Simulation summary

We ran r2SCAN meta-GGA on the Na<sub>2</sub>Zn (101) surface (#140) (6.7 Å film) (remark: doubtful: it includes the strain energy of another functional's geometry) and found that its surface energy is 0.3 J/m2.

When a Ti dopant on an As site (Ti<sub>As</sub>) in PbAs<sub>2</sub>O<sub>6</sub> (#162) (1 in 6) is calculated with DFT (PBE) (remark: doubtful: it includes the strain energy of another functional's geometry), the substitution energy is -4.1 eV.

We ran optB86b-vdW on a neutral S vacancy (next to 3 Ti) in TiSnS4 (P-3m1) (24-atom cell, from the pure elements) (remark: doubtful: it includes the strain energy of another functional's geometry) and found that its formation energy is 2.7 eV.

When a N dopant on an O site (N<sub>O</sub>) (site 1 of 4) in HfTi<sub>3</sub>O<sub>8</sub> (#10) (12.5% N) is calculated with revPBE, the net spin moment of the cell is 1 μB and the largest spin moment on one atom is 0.359 μB.

We ran DFT-LDA on a free-standing 2D crystal of PbTiCl<sub>3</sub>I<sub>3</sub> (#143) (1 layer) and found that its cleavage energy is 0.1 J/m2.

We ran DFT-LDA on a free-standing 2D crystal of 3R-NbS<sub>2</sub> (#160) (3 layers) and found that its density of states within about 0.2 eV of the Fermi level is 0.846 states/eV per atom.

We ran DFT (PBEsol) on the HfTa<sub>2</sub>C<sub>3</sub> (110) surface (#139) (4.5 Å film) and found that its mean distance to the nearest neighbour is 2.174 Å, its distance between the film's outermost nuclei is 2.321 Å and its shortest distance between two atoms is 2.140 Å.

When Zn substituting for In in CuAu-I ordered InGaAs2 (P-4m2) (1 in 8) is calculated with DFT (PBE), the substitution energy is 0.3 eV.

When AuCu<sub>2</sub>Sn<sub>3</sub> (#8) is calculated with DFT (PBEsol) (remark: doubtful: it includes the strain energy of another functional's geometry), the formation energy is -0.1 eV/atom.

When the (010) surface of KAgO2 (P21/c) (7.4 Å film) is calculated with DFT (PBEsol), the ionization energy is 4.1 eV.

When the neutral O vacancy (V<sub>O</sub>) in IrO<sub>2</sub> (#136) (24-atom cell, O-rich) is calculated with MACE-MPA-0 (machine-learned potential), the formation energy is 3.9 eV.

We ran DFT (PBE) on a neutral Sb-on-In antisite defect (Sb<sub>In</sub>) (site 5 of 5) in In<sub>5</sub>P<sub>4</sub>Sb (#8) (30-atom cell) and found that its mean outward shift of the defect site's first shell of neighbours is 0.126 Å and its largest shift of a host atom is 0.168 Å.

When Sr<sub>4</sub>Se<sub>3</sub>S (#221) is calculated with PET-OMAD-S+D3(BJ) (machine-learned potential), the transverse speed of sound in a polycrystal is 2.554 km/s and the elastic Debye temperature is 278.5 K.

We ran PET-OMat-S+D3(BJ) (machine-learned potential) on the Li<sub>2</sub>ScBiS<sub>4</sub> (010) surface (#12) (3.8 Å film) and found that its surface energy is 0.7 J/m2.

We ran r2SCAN meta-GGA on the (010) surface of CdZnSe2 (Pmc21) (7.2 Å film) and found that its ionization energy is 5.9 eV.

We ran DFT-LDA on a sheet of HfVS4 (P2/m) (1 layer) and found that its work function is 6.0 eV.

When the neutral Ru vacancy (V<sub>Ru</sub>) (site 4 of 4) in MoRu<sub>7</sub> (#35) (32-atom cell, Mo-rich) is calculated with MACE-MPA-0 (machine-learned potential), the formation energy is 2.8 eV.

When the W<sub>2</sub>Mo (001) surface (#69) (13.4 Å film) is calculated with PW91, the calculated band gap is 0.0 eV.

We ran r2SCAN meta-GGA on an In dopant on a Sn site (In<sub>Sn</sub>) (4-fold site) in Sn<sub>2</sub>Si<sub>4</sub>C<sub>3</sub>Ge<sub>3</sub> (#156) (1 in 6) and found that its lattice constant a is 3.641 Å, its lattice constant c is 18.25 Å, its mean distance from the doped site to its 4 nearest neighbours is 2.278 Å and its change in volume per atom is -0.435 %.

We ran DFT-LDA on NiCuSe<sub>2</sub>S<sub>2</sub> (#10) and found that its density of states within about 0.2 eV of the Fermi level is 0.548 states/eV per atom.

We ran PET-MAD-S 1.6+D3(BJ) (machine-learned potential) on a free-standing 2D crystal of Sb<sub>2</sub>Se<sub>3</sub> (#62) (1 layer) and found that its formation energy is -0.2 eV/atom.

We ran DFT (PBEsol) on the (11-20) surface of ScCdInO4 (R3m) (8.5 Å film) and found that its calculated band gap is 1.6 eV.

When the (11-20) surface of BiSb3 (R3m) (8.7 Å film) is calculated with DFT (PBEsol) (remark: doubtful: the gap is so narrow that the bands may be crossed or inverted), the calculated smallest direct gap is 0.167 eV.

When the neutral C vacancy (V<sub>C</sub>) in GeSi<sub>4</sub>C (#156) (24-atom cell) is calculated with DFT (PBEsol), the density of states within about 0.4 eV of the Fermi level is 0.190 states/eV per atom.

We ran AM05 on the neutral Ge vacancy (V<sub>Ge</sub>) in HfGeO<sub>4</sub> (#65) (48-atom cell) (remark: doubtful: the moment doesn't fit the electron count, so bands are partly filled on this k-mesh) and found that its calculated widest gap near the Fermi level is 1.524 eV and its calculated gap between filled and empty levels is 0.000 eV.

When SrHfBi6 (P4/mmm) is calculated with DFT (PBEsol), the formation energy is -0.2 eV/atom.

We ran DFT (PBEsol) on a W dopant on a Ti site (W<sub>Ti</sub>) (site 4 of 4) in Ti<sub>4</sub>Nb<sub>2</sub>C<sub>3</sub>N<sub>3</sub> (#6) (25% W) and found that its density of states within about 0.4 eV of the Fermi level is 0.369 states/eV per atom.

When the face-centered cubic Zr (001) surface (4.5 Å film) is calculated with DFT-LDA, the work function is 4.2 eV. When Zr (P63/mmc) is measured, the work function is 3.9 eV (thermionic emission).

When the NaH (001) surface (#225) (16.8 Å film) is calculated with rSCAN (remark: doubtful: it includes the strain energy of another functional's geometry), the surface energy is 0.2 J/m2.

We ran DFT (PBE) on the hexagonal WSi<sub>2</sub> (0001) surface (#180) (11.0 Å film) and found that its work function is 4.3 eV. Measurements on WSi2 (I4/mmm) find a work function of 4.62 eV.

When the KCo<sub>2</sub>SbAs (100) surface (#107) (5.7 Å film) is calculated with DFT (PBEsol), the work function is 3.5 eV.

We ran RPBE on the TaNO (100) surface (#12) (12.4 Å film) and found that its electron affinity is 4.7 eV.